Computed values

## NbS2 [P63/mmc], -3% uniaxial strain along [11-20]
rev-vdW-DF2 results
N(E) within ~0.4 eV of EF: 0.572 states/eV per atom